Calculated properties

- EuNbVB₆ in P6mm, #183: r2SCAN meta-GGA net magnetic moment μ 0.00 μB/atom